Calculated properties

WC-type NbN, isolated Ga impurity
functional: DFT (r2SCAN)
remark: it replaces Nb
enthalpy of solution at saturation: 3.04 eV
solute relaxation volume: -0.4 Å³ per solute atom

MnAuSb in F-43m, dilute Al solute
functional: DFT (r2SCAN)
remark: it replaces Sb
enthalpy of solution at saturation: 0.00 eV
solute relaxation volume: -8.3 Å³ per solute atom

SrNi2P2 in No. 139, isolated Al impurity
functional: DFT (r2SCAN)
remark: it replaces Ni
enthalpy of solution at saturation: 0.88 eV
solute relaxation volume: 3.3 Å³ per solute atom

CoPt3 in No. 221, isolated Sn impurity
functional: DFT (r2SCAN)
remark: it replaces Co
enthalpy of solution at saturation: 0.46 eV
solute relaxation volume: 7.8 Å³ per solute atom

MnGa4 in No. 229, isolated Al impurity
functional: DFT (r2SCAN)
remark: it replaces Ga
enthalpy of solution at saturation: 0.18 eV
solute relaxation volume: 0.5 Å³ per solute atom

Mg2Pt in I4/mcm, dilute As solute
functional: DFT (r2SCAN)
remark: it replaces Pt
enthalpy of solution at saturation: 1.61 eV
solute relaxation volume: 2.7 Å³ per solute atom

Zr3AlC2 MAX phase in No. 194, isolated Si impurity
functional: DFT (r2SCAN)
remark: it replaces Al
enthalpy of solution at saturation: 0.69 eV
solute relaxation volume: -4.8 Å³ per solute atom

CaPdIn in No. 62, isolated Si impurity
functional: DFT (r2SCAN)
remark: it replaces In
enthalpy of solution at saturation: 0.44 eV
solute relaxation volume: -10.2 Å³ per solute atom